{"formula": "Cu on framework Al in siliceous CHA zeolite with 3 Ge", "xc": "The DFT code (rVV10)", "N₂ binding energy (BE) [kJ/mol]": 60.3, "CO₂ binding energy (BE) [kJ/mol]": 41.6, "ρ [g/cm3]": 1.85, "limiting pore diameter [Å]": 3.1}